First-principles data

Calculations on monoclinic Y2ScIn3Te6 (space group C2/m) with HSE06 + SOC yield an equilibrium electron-hole pair density of the undoped crystal at room temperature of 6.1e+18 cm⁻³, an equilibrium electron-hole pair density of the undoped crystal at 600 K of 1.8e+19 cm⁻³ and an equilibrium electron-hole pair density of the undoped crystal at 900 K of 3.4e+19 cm⁻³. With r²SCAN + SOC, we obtain for orthorhombic Cs2PdSb2 (space group Cmcm) (remark: The undoped crystal's own electrons and holes change the coefficient by 10 μV/K or more up to 10¹⁹ per cm³ at 900 K, and the second set's often at heavier doping and lower temperature too. Those values, of which some even have their sign reversed, hang on the gap, and on giving electrons and holes the same relaxation time. HSE06 gives these bands a gap of 1.23 eV) an equilibrium electron-hole pair density of the undoped crystal at 600 K of 4e+16 cm⁻³ and an equilibrium electron-hole pair density of the undoped crystal at 900 K of 1.7e+18 cm⁻³. Calculations on Se (space group C2221) with HSE06 + SOC yield an equilibrium electron-hole pair density of the undoped crystal at 900 K of 1.2e+15 cm⁻³. With HSE06 + SOC, we obtain for Ba3BN3 (space group P4/mmm) an equilibrium electron-hole pair density of the undoped crystal at 900 K of 2.8e+16 cm⁻³. With r²SCAN + SOC, we obtain for orthorhombic BaZn2As2 (remark: The undoped crystal's own electrons and holes change the coefficient by 10 μV/K or more up to 10¹⁸ per cm³ at 600 K and up to 10¹⁹ at 900 K, and the second set's often at heavier doping and lower temperature too. Those values, of which some even have their sign reversed, hang on the gap, and on giving electrons and holes the same relaxation time. r2SCAN usually makes a gap too narrow. HSE06 gives these bands a gap of 0.72 eV) an equilibrium electron-hole pair density of the undoped crystal at room temperature of 6.8e+14 cm⁻³, an equilibrium electron-hole pair density of the undoped crystal at 600 K of 2.4e+17 cm⁻³ and an equilibrium electron-hole pair density of the undoped crystal at 900 K of 2.4e+18 cm⁻³. Calculations on monoclinic Ca3Al2P4 (space group C2/c) with r²SCAN + SOC yield an equilibrium electron-hole pair density of the undoped crystal at 900 K of 4.6e+15 cm⁻³. Calculations on enargite-type copper selenophosphate with HSE06 + SOC yield an equilibrium electron-hole pair density of the undoped crystal at 600 K of 1.8e+15 cm⁻³ and an equilibrium electron-hole pair density of the undoped crystal at 900 K of 1.3e+17 cm⁻³. With HSE06 + SOC, we obtain for orthorhombic Li7Ge2 (space group Cmmm) an equilibrium electron-hole pair density of the undoped crystal at room temperature of 1.4e+21 cm⁻³, an equilibrium electron-hole pair density of the undoped crystal at 600 K of 1.4e+21 cm⁻³ and an equilibrium electron-hole pair density of the undoped crystal at 900 K of 1.4e+21 cm⁻³. With HSE06 + SOC, we obtain for monoclinic PdSnSe3 (space group C2/m) an equilibrium electron-hole pair density of the undoped crystal at 900 K of 1.4e+16 cm⁻³. With r²SCAN + SOC, we obtain for orthorhombic BaAg2SiSe4 (space group I222) (remark: The undoped crystal's own electrons and holes change the coefficient by 10 μV/K or more up to 10¹⁸ per cm³ at 900 K, and the second set's often at heavier doping and lower temperature too. Those values hang on the gap, and on giving electrons and holes the same relaxation time. r2SCAN usually makes a gap too narrow. HSE06 gives these bands a gap of 1.23 eV) an equilibrium electron-hole pair density of the undoped crystal at 600 K of 8.1e+15 cm⁻³ and an equilibrium electron-hole pair density of the undoped crystal at 900 K of 1.9e+17 cm⁻³. With HSE06 + SOC, we obtain for Ag2In2Te3Se (space group C2) an equilibrium electron-hole pair density of the undoped crystal at 600 K of 4e+15 cm⁻³ and an equilibrium electron-hole pair density of the undoped crystal at 900 K of 1.1e+17 cm⁻³. Calculations on orthorhombic BaCu2SiTe4 (space group I222) with HSE06 + SOC yield an equilibrium electron-hole pair density of the undoped crystal at room temperature of 7.1e+13 cm⁻³, an equilibrium electron-hole pair density of the undoped crystal at 600 K of 6e+16 cm⁻³ and an equilibrium electron-hole pair density of the undoped crystal at 900 K of 7.5e+17 cm⁻³. With HSE06 + SOC, we obtain for trigonal Bi4SiSe7 (space group P-3m1) an equilibrium electron-hole pair density of the undoped crystal at room temperature of 4.7e+16 cm⁻³, an equilibrium electron-hole pair density of the undoped crystal at 600 K of 2.7e+18 cm⁻³ and an equilibrium electron-hole pair density of the undoped crystal at 900 K of 1.5e+19 cm⁻³. Calculations on rhombohedral YAg3S3 (space group R-3) with r²SCAN + SOC yield an equilibrium electron-hole pair density of the undoped crystal at 900 K of 4.1e+15 cm⁻³. With r²SCAN + SOC, we obtain for beta-AuSe (space group C2/m) (remark: The undoped crystal's own electrons and holes change the coefficient by 10 μV/K or more up to 10²⁰ per cm³ at 300 K, up to 10²⁰ at 600 K and up to 10²⁰ at 900 K, and the second set's often at heavier doping and lower temperature too. Those values, of which some even have their sign reversed, hang on the overlap, and on giving electrons and holes the same relaxation time. r2SCAN can close a real gap. HSE06 gives these bands a gap of 0.15 eV) an equilibrium electron-hole pair density of the undoped crystal at room temperature of 3.7e+19 cm⁻³, an equilibrium electron-hole pair density of the undoped crystal at 600 K of 7.3e+19 cm⁻³ and an equilibrium electron-hole pair density of the undoped crystal at 900 K of 1.2e+20 cm⁻³. Calculations on Cu2InGaSe4 (space group I-42m) with r²SCAN + SOC (remark: The undoped crystal's own electrons and holes change the coefficient by 10 μV/K or more up to 10¹⁹ per cm³ at 300 K, up to 10¹⁹ at 600 K and up to 10²⁰ at 900 K, and the second set's often at heavier doping and lower temperature too. Those values, of which some even have their sign reversed, hang on the gap, and on giving electrons and holes the same relaxation time. r2SCAN usually makes a gap too narrow. HSE06 gives these bands a gap of 0.78 eV) yield an equilibrium electron-hole pair density of the undoped crystal at room temperature of 3.3e+17 cm⁻³, an equilibrium electron-hole pair density of the undoped crystal at 600 K of 2.9e+18 cm⁻³ and an equilibrium electron-hole pair density of the undoped crystal at 900 K of 9.6e+18 cm⁻³. Calculations on Cu2ZnSiSe4 (space group I-4) with r²SCAN + SOC (remark: The undoped crystal's own electrons and holes change the coefficient by 10 μV/K or more up to 10¹⁸ per cm³ at 900 K, and the second set's often at heavier doping and lower temperature too. Those values hang on the gap, and on giving electrons and holes the same relaxation time. r2SCAN usually makes a gap too narrow. HSE06 gives these bands a gap of 1.87 eV) yield an equilibrium electron-hole pair density of the undoped crystal at 600 K of 6.2e+14 cm⁻³ and an equilibrium electron-hole pair density of the undoped crystal at 900 K of 5.1e+16 cm⁻³. With r²SCAN + SOC, we obtain for AgGa5Te8 (space group C2) (remark: The undoped crystal's own electrons and holes change the coefficient by 10 μV/K or more up to 10¹⁸ per cm³ at 300 K, up to 10¹⁹ at 600 K and up to 10²⁰ at 900 K, and the second set's often at heavier doping and lower temperature too. Those values, of which some even have their sign reversed, hang on the gap, and on giving electrons and holes the same relaxation time. r2SCAN usually makes a gap too narrow. HSE06 gives these bands a gap of 0.56 eV) an equilibrium electron-hole pair density of the undoped crystal at room temperature of 6.9e+16 cm⁻³, an equilibrium electron-hole pair density of the undoped crystal at 600 K of 2e+18 cm⁻³ and an equilibrium electron-hole pair density of the undoped crystal at 900 K of 9.4e+18 cm⁻³. With HSE06 + SOC, we obtain for WP2 (space group Cmc21) an equilibrium electron-hole pair density of the undoped crystal at room temperature of 9.8e+20 cm⁻³, an equilibrium electron-hole pair density of the undoped crystal at 600 K of 9.9e+20 cm⁻³ and an equilibrium electron-hole pair density of the undoped crystal at 900 K of 1e+21 cm⁻³. Calculations on tetragonal Ag2HgSiTe4 (space group I-42m) with HSE06 + SOC yield an equilibrium electron-hole pair density of the undoped crystal at room temperature of 1.7e+14 cm⁻³, an equilibrium electron-hole pair density of the undoped crystal at 600 K of 7.6e+16 cm⁻³ and an equilibrium electron-hole pair density of the undoped crystal at 900 K of 9.6e+17 cm⁻³. With r²SCAN + SOC, we obtain for orthorhombic HgCdS2 (space group Pmn2_1) (remark: The undoped crystal's own electrons and holes change the coefficient by 10 μV/K or more up to 10¹⁸ per cm³ at 600 K and up to 10¹⁹ at 900 K, and the second set's often at heavier doping and lower temperature too. Those values, of which some even have their sign reversed, hang on the gap, and on giving electrons and holes the same relaxation time. r2SCAN usually makes a gap too narrow. HSE06 gives these bands a gap of 1.25 eV) an equilibrium electron-hole pair density of the undoped crystal at 600 K of 2.9e+16 cm⁻³ and an equilibrium electron-hole pair density of the undoped crystal at 900 K of 5e+17 cm⁻³. Calculations on trigonal Li3PrSb2 (space group P-3m1) with HSE yield an equilibrium electron-hole pair density of the undoped crystal at room temperature of 2e+18 cm⁻³, an equilibrium electron-hole pair density of the undoped crystal at 600 K of 1.2e+19 cm⁻³ and an equilibrium electron-hole pair density of the undoped crystal at 900 K of 3e+19 cm⁻³. Calculations on monoclinic YTa3N6 (space group P2_1/m) with HSE06 + SOC yield an equilibrium electron-hole pair density of the undoped crystal at 600 K of 2.3e+14 cm⁻³ and an equilibrium electron-hole pair density of the undoped crystal at 900 K of 3.3e+16 cm⁻³. With r²SCAN + SOC, we obtain for HfTiS4 (space group C2/m) (remark: The undoped crystal's own electrons and holes change the coefficient by 10 μV/K or more up to 10¹⁸ per cm³ at 600 K and up to 10¹⁹ at 900 K, and the second set's often at heavier doping and lower temperature too. Those values hang on the gap, and on giving electrons and holes the same relaxation time. r2SCAN usually makes a gap too narrow. HSE06 gives these bands a gap of 1.09 eV) an equilibrium electron-hole pair density of the undoped crystal at room temperature of 1.3e+15 cm⁻³, an equilibrium electron-hole pair density of the undoped crystal at 600 K of 9.3e+17 cm⁻³ and an equilibrium electron-hole pair density of the undoped crystal at 900 K of 1.1e+19 cm⁻³. Calculations on trigonal Y2CH2 (space group P-3m1) with HSE06 + SOC yield an equilibrium electron-hole pair density of the undoped crystal at room temperature of 7.8e+19 cm⁻³, an equilibrium electron-hole pair density of the undoped crystal at 600 K of 9.7e+19 cm⁻³ and an equilibrium electron-hole pair density of the undoped crystal at 900 K of 1.2e+20 cm⁻³. Calculations on hexagonal HfBe5 (space group P6/mmm) with HSE06 + SOC yield an equilibrium electron-hole pair density of the undoped crystal at room temperature of 2.1e+21 cm⁻³, an equilibrium electron-hole pair density of the undoped crystal at 600 K of 2.1e+21 cm⁻³ and an equilibrium electron-hole pair density of the undoped crystal at 900 K of 2.3e+21 cm⁻³. With r²SCAN + SOC, we obtain for Sr3GeO (space group Imma) (remark: The undoped crystal's own electrons and holes change the coefficient by 10 μV/K or more up to 10¹⁸ per cm³ at 600 K and up to 10¹⁹ at 900 K, and the second set's often at heavier doping and lower temperature too. Those values hang on the gap, and on giving electrons and holes the same relaxation time. r2SCAN usually makes a gap too narrow. HSE06 gives these bands a gap of 0.56 eV) an equilibrium electron-hole pair density of the undoped crystal at room temperature of 1.6e+15 cm⁻³, an equilibrium electron-hole pair density of the undoped crystal at 600 K of 3.2e+17 cm⁻³ and an equilibrium electron-hole pair density of the undoped crystal at 900 K of 2.9e+18 cm⁻³. Calculations on monoclinic CdC6O4Cl2·3H2O (space group C2/c) with r²SCAN + SOC (remark: The undoped crystal's own electrons and holes change the coefficient by 10 μV/K or more up to 10¹⁸ per cm³ at 900 K, and the second set's often at heavier doping and lower temperature too. Those values hang on the gap, and on giving electrons and holes the same relaxation time. r2SCAN usually makes a gap too narrow. HSE06 gives these bands a gap of 2.11 eV; The holes are so heavy that they may hop rather than move in bands, which the calculation assumes) yield an equilibrium electron-hole pair density of the undoped crystal at 900 K of 2.5e+17 cm⁻³. Calculations on tetragonal lanthanum copper oxyselenide (space group P4/nmm) with r²SCAN + SOC yield an equilibrium electron-hole pair density of the undoped crystal at 900 K of 1.7e+15 cm⁻³. With HSE06 + SOC, we obtain for hexagonal indium(II) sulfide (space group P6_3/mmc) an equilibrium electron-hole pair density of the undoped crystal at 900 K of 6.8e+14 cm⁻³. Calculations on monoclinic CuAuTeSe3 (space group P2_1/m) with HSE06 + SOC yield an equilibrium electron-hole pair density of the undoped crystal at room temperature of 8.1e+15 cm⁻³, an equilibrium electron-hole pair density of the undoped crystal at 600 K of 8.6e+17 cm⁻³ and an equilibrium electron-hole pair density of the undoped crystal at 900 K of 5.8e+18 cm⁻³. With HSE06 + SOC, we obtain for orthorhombic MgCd3Te4 (space group Amm2) an equilibrium electron-hole pair density of the undoped crystal at 900 K of 6.9e+14 cm⁻³.